Calculated properties

| Compound | Symmetry | Functional | Enthalpy of formation [eV atom⁻¹] |
|---|---|---|---|
| Mg2HgCd | Pmm2 | r2SCAN | -0.16 |
| LiBS2 | I-42d | PBEsol | -0.84 |
| Y2Zr3O9 | P1 | r2SCAN | -3.79 |
| SrGeH | Cmcm | r2SCAN | -0.59 |